Calculated properties

Q: What does DFT (PBEsol) give for tetragonal C3Si [P-4m2] (-2% biaxial strain in the (001) plane)?
A: The volume per atom is 7.7 Å^3/atom.

Task: estimate the r2SCAN0 result for tetragonal HfZr2TiO8 [P-42m] (at 2.5 GPa).
Answer: theoretical lowest direct band-gap energy E_dir 6.249 eV

Q: What does DFT (PBE) give for tetragonal Na2Si2O5 [P4/mmm]?
A: The ΔH_f is -2.16 eV/atom.
Experiment gives Na2Si2O5 (SOL-A) a formation enthalpy of -590.36 kcal/mol (298 K).

Task: estimate the TPSS result for rhombohedral Li6CdZn [R-3m] (-1.2% biaxial strain in the (0001) plane).
Answer: DOS within ~0.2 eV of E_F 0.448 states/eV per atom, energy relative to the unstrained structure 1.355 meV/atom and average in-plane stress (σ_xx + σ_yy)/2 (tensile > 0) -0.649 GPa